First-principles data

At the DFT-PBE level, the nickel cobalt silicide NiCo₂Si₃ [P4/mmm, no. 123] (lattice fixed to that of RuCo₂Si₃) shows a computed energy gap of 0.00 eV.
According to HSE06@PBE, In2SeS [P-6m2] has a computed energy gap of 1.09 eV.
According to PW91, the zirconium niobium carbide Zr₃NbC₄ [R3̄m, no. 166] has a computed energy gap of 0.00 eV.
At the SCAN level, RhCuAl2 [Fm-3m] (+3.38% shear strain between [001] and [110]) shows a computed energy gap of 0.00 eV.
According to DFT-PBEsol, the barium cobalt platinum arsenide BaCoPtAs₂ [I4̄m2, no. 119] (remark: not the ground state) has a computed energy gap of 0.00 eV.
According to rSCAN, the barium lead zirconium oxide BaPbZr₂O₆ [Amm2, no. 38] has a computed energy gap of 3.91 eV.
At the PBE0 level, the rubidium potassium manganese fluoride RbK₂Mn₂F₇ [I4/mmm, no. 139] (+1% (001) biaxial strain) (remark: not the ground state) shows a computed energy gap of 4.94 eV.
According to DFT-r2SCAN, GeSi₃O₈ [Cmmm, no. 65] has a computed energy gap of 4.70 eV.
At the DFT-PBEsol level, Hg₄SeTe₃ [R3m, no. 160] (-4.5% equibiaxial strain in (0001), other strain components zero) shows a computed energy gap of 0.00 eV.
According to WC, spherocobaltite (cobalt carbonate) (spin polarisation off) has a computed energy gap of 0.00 eV.
According to AM05, Li₆AsO₅Cl [F4̄3m, no. 216] (+2.25% equibiaxial strain in (001), other strain components zero) has a computed energy gap of 3.69 eV.
At the GW (G₀W₀@PBE) level, B2 cesium iodide shows a computed energy gap of 5.49 eV. Experimentally, it has a band gap of 6.1 eV (300 K, Tl-activated scintillator).